DFT results

## HfTaN2 (11-20) [P-6m2, hexagonal], 6.0-Å-thick slab
LDA results
work function: 4.29 eV

## CoRuAl2 (1 1 0) [P4/mmm, tetragonal], 10.3-Å-thick slab
PBEsol results
work function: 4.89 eV

## BaMnAu2 [P4/mmm], (110) surface, 9.7 Å film
rVV10 results
work function: 2.89 eV

## HfSeTe [P3m1, trigonal], isolated sheet, 1 layer thick
LDA results
work function: 5.03 eV

## RhNiAs [P4/nmm], (100) surface, 3.6 Å film
r2SCAN results
work function: 4.85 eV

## L12 Pd3Sn (1 1 1), 13.8-Å-thick slab
r2SCAN results
work function: 4.81 eV

## B2 ScRu (1 1 0) [Pm-3m, cubic], 4.5-Å-thick slab
PBE results
work function: 3.84 eV

## GaBi [P4/nmm], (001) surface, 4.7 Å film
PBEsol results
work function: 4.75 eV

## delta′-niobium nitride (10-10), 7.7-Å-thick slab
PBE results
work function: 3.46 eV
observed: NbN (phase not stated): work function 3.92 eV

## V2CO2 [I-4m2], sheet, 3 layers
PBE+D3(BJ) results
work function: 5.31 eV

## Ge3C (11-20) [P3m1, trigonal], 3.6-Å-thick slab
PBE results
work function: 4.32 eV

## Ta2W (1 0 0) [Fmmm, orthorhombic], 6.4-Å-thick slab
PBEsol results
work function: 4.04 eV

## ordered W0.5Mo0.5Te2, antimony on the molybdenum site in a sheet, sublattice concentration 1/6
PBE results
work function: 4.60 eV

## ZnAg3 (0001) [P63/mmc, hexagonal], 11.6-Å-thick slab
r²SCAN+D4 results
work function: 4.66 eV

## B2 ZrOs (1 1 0), 13.9-Å-thick slab
r2SCAN results
work function: 4.32 eV

## Ta2WSi6 [C222], (001) surface, 13.1 Å film
AM05 results
work function: 3.87 eV

## Zr2TaC3 (10-10) [P-3m1, trigonal], 11.2-Å-thick slab
PBEsol results
work function: 3.59 eV

## IrTe2 (iridium ditelluride), film with its surfaces parallel to the (100) planes, thickness of about 10 Å, with substitution of the outermost Te by Se
r2SCAN results
work function: 5.28 eV

## B20 CoSi [P213], (001) surface, 13.3 Å film
LDA results
work function: 4.76 eV
observed: CoSi (P213): work function 4.87 eV (polycrystal)

## Ni3S2 (nickel subsulfide) [R32, rhombohedral], (0001)-oriented surface, 14.0-Å-thick slab
r²SCAN+rVV10 results
work function: 5.40 eV

## Ti2VC3 (0 0 1) [Immm, orthorhombic], 18.0-Å-thick slab
LDA results
work function: 3.51 eV

## In3NAs2 (1 0 0) [I-4m2, tetragonal], 8.1-Å-thick slab
r2SCAN results
work function: 4.81 eV

## Co2P [Pnma], (001) surface, 9.8 Å film
PBE results
work function: 4.69 eV

## β-tin (1 0 0), 5.9-Å-thick slab
PBE results
work function: 3.91 eV
observed: work function 4.4 eV ((100) face)

## ZrSiC2 [R3m], (11-20) surface, 5.0 Å film
PBE results
work function: 3.57 eV

## YScInN3 [C2/m], (100) surface, 4.9 Å film
PBEsol results
work function: 3.20 eV

## HfGe2 [Cmcm], (001) surface, 3.7 Å film
LDA results
work function: 4.53 eV

## ZrLi (1 0 0) [P4/nmm, tetragonal], 6.0-Å-thick slab
r2SCAN results
work function: 3.06 eV

## NbRu2Al (1 1 0) [Fm-3m, cubic], 8.7-Å-thick slab
PBEsol results
work function: 4.56 eV

## CuTe (copper monotelluride) [Fm-3m, cubic], (1 1 0)-oriented surface, 5.7-Å-thick slab
PBE+D3(BJ) results
work function: 4.48 eV

## TiWO4 [P-421m], (100) surface, 9.6 Å film
PBEsol results
work function: 5.14 eV

## Pt2Al3 [P-3m1], (10-10) surface, 14.6 Å film
r²SCAN+D3(BJ)-ATM results
work function: 4.68 eV